Fe3Pd in #129, (001) surface plane, sites: 1 | RPA, on RPBE's structures | H adsorption energy (RPA): -0.01 eV